Simulation summary

Crystal & Case & Functional & Remark & E_inc (negative = favorable) [eV] \\
\hline
clean InAs(110) & reaction P (adatom) + As (top layer) → P (top layer) + As (adatom) (incorporation of an adatom), 1.57 nm² cell & r²SCAN+rVV10 & not checked against measurements & -0.03 \\
clean Si(001)-2x1 with its in-plane lattice constant changed by −3.0% & reaction Te (adatom) + Si (top layer) → Te (top layer) + Si (adatom) (incorporation of an adatom), 2.22 nm² surface cell & rev-vdW-DF2//r²SCAN+rVV10 & not checked against measurements & 0.16 \\